First-principles data

When PtFe6Ni7 (P4/mmm, no. 123) (at p = 1.5 GPa) is calculated with PBEsol, the spin polarisation near the Fermi level is -31.71 % and the largest spin moment on one atom is 2.597 μB.
We ran PBEsol on Heusler NbCo2Al (at p = 8 GPa) (remark: doubtful) and found that its spin polarisation near the Fermi level is 23.97 %.